Calculated properties

* melt-quenched amorphous Te$_{28}$S$_{25}$Se$_{25}$Ge$_{22}$: r2SCAN with HSE06's shift (remark: a learned potential made the glass; this method failed a lab check: Tauc gap, between like materials) calculated Tauc gap 1.24 eV
* melt-quenched amorphous Si$_{0.68}$Ca$_{0.2}$B$_{0.12}$O$_{0.54}$N$_{0.8}$: r2SCAN (remark: a learned potential made the glass) static dielectric constant 9.16
* amorphous Ge5S60Se35: r2SCAN (remark: a learned potential made the glass) static dielectric constant 5.59
* amorphous W38Ni35P15B12: r2SCAN (remark: a learned potential made the glass) density 12.85 g/cm³, mean coordination 11.4, mean bond length 2.567 Å, formation energy -0.0470 eV/atom